Compound; Space group; Case; Theory; Result
monoclinic WReS3Se; Cm; -; HISS+SOC; calculated band gap 0.00 eV
tetragonal IrIn6; P4/mmm; Mg_In (site 1 of 3), on 1 of 24 sublattice sites; r2SCAN; substitution energy -0.35 eV